Calculated properties

crystal; symmetry; case; theory; remark; b(¹⁰⁵Pd) [A∥ = a + 2b] [MHz]
GaP (gallium phosphide); -; Pd substitutional on Ga (Pd_Ga), charge 0, spin 3/2, about Td symmetry, nucleus: Pd with 4 P at 2.36 Å, part of the defect and with the most spin; HSE; "transition-metal guests' couplings missed their lab check; the ground state is unsure; the orbital term is left out, and may be large"; 0.00
monoclinic zirconia; #14; Pd substitutional on Zr (Pd_Zr), charge -1, spin 1/2, about C1 symmetry, nucleus: Pd with 6 O at 1.97 to 2.25 Å, part of the defect and with the most spin; PBEsol on HSE06 geometries; "transition-metal guests' couplings missed their lab check; the orbital term is left out, and may be large"; -34.1